Computed values

| Compound | Symmetry | Theory | Result |
|---|---|---|---|
| La6As3P2S | #12 | r2SCAN+rVV10 | mean La Bader volume 22.7 Å^3; mean As Bader volume 34.8 Å^3; mean P Bader volume 33.1 Å^3; mean S Bader volume 30.5 Å^3 |
| C5H5N3O | #14 | r2SCAN+rVV10 | mean C Bader volume 8.2 Å^3; mean H Bader volume 4.6 Å^3; mean O Bader volume 15.8 Å^3; mean N Bader volume 15.7 Å^3 |
| La2Pd2Ag3 | #12 | DFT-r2SCAN | mean La Bader volume 22.3 Å^3; mean Pd Bader volume 22.8 Å^3; mean Ag Bader volume 21.5 Å^3 |
| BeAt2O6 | #4 | DFT-r2SCAN | mean Be Bader volume 1.4 Å^3; mean At Bader volume 16.9 Å^3; mean O Bader volume 14.7 Å^3 |
| Ba3Sb2O6 | #2 | DFT-r2SCAN | mean Ba Bader volume 25.1 Å^3; mean Sb Bader volume 23.4 Å^3; mean O Bader volume 17.0 Å^3 |
| CaMn2As2 | #164 | DFT-r2SCAN | mean Ca Bader volume 14.1 Å^3; mean Mn Bader volume 14.8 Å^3; mean As Bader volume 32.0 Å^3 |
| Co4B6O13 | I-43m | r2SCAN+U | mean Co Bader volume 11.1 Å^3; mean B Bader volume 1.2 Å^3; mean O Bader volume 12.2 Å^3 |
| Ba2Zn7Ga | #115 | DFT-r2SCAN | mean Ba Bader volume 26.7 Å^3; mean Zn Bader volume 20.6 Å^3; mean Ga Bader volume 22.0 Å^3 |
| Rb2SrInSb2 | Ibam | r2SCAN+rVV10 | mean Rb Bader volume 34.2 Å^3; mean Sr Bader volume 22.7 Å^3; mean In Bader volume 30.3 Å^3; mean Sb Bader volume 59.6 Å^3 |
| Y3Cu2 | #127 | DFT-r2SCAN | mean Y Bader volume 20.8 Å^3; mean Cu Bader volume 27.8 Å^3 |
| Ir2Pt | #164 | DFT-r2SCAN | mean Ir Bader volume 14.4 Å^3; mean Pt Bader volume 14.9 Å^3 |
| Fr2BaZn3F12 | #166 | DFT-r2SCAN | mean Fr Bader volume 38.8 Å^3; mean Ba Bader volume 23.5 Å^3; mean Zn Bader volume 7.6 Å^3; mean F Bader volume 14.8 Å^3 |